Calculated properties

| crystal | space group | theory | formation energy per atom [eV atom⁻¹] |
|---|---|---|---|
| LaNi$_3$Zn$_2$ | P6/mmm, no. 191 | DFT-r2SCAN | -0.3 |